Calculated properties

1. BaZnIn$_3$ (I4mm, no. 107): r2SCAN meta-GGA rigidity modulus 25 GPa, E-modulus 62 GPa
2. Na2TiF6 (P321): r2SCAN+rVV10 rigidity modulus 14 GPa, E-modulus 38 GPa
3. orthorhombic platinum monosilicide (Pnma, no. 62): r2SCAN meta-GGA rigidity modulus 76 GPa, E-modulus 202 GPa
4. Sr2TaN3 (C2/c): r2SCAN+rVV10 rigidity modulus 42 GPa, E-modulus 108 GPa
5. KGaSi (P6$_3$/mmc, no. 194): r2SCAN+rVV10 rigidity modulus 29 GPa, E-modulus 70 GPa
6. cubic K2SiF6 (Fm-3m): r2SCAN+rVV10 rigidity modulus 13 GPa, E-modulus 34 GPa
7. MoH2 (Fm-3m): r2SCAN meta-GGA rigidity modulus 98 GPa, E-modulus 257 GPa
8. BaPtAl$_3$ (I4mm, no. 107): r2SCAN meta-GGA rigidity modulus 36 GPa, E-modulus 94 GPa